{"compound": "tetragonal La3YCo8P8", "space_group": "P4/mmm, no. 123", "method": "r²SCAN", "DOS at the Fermi level [per eV per atom]": 0.50}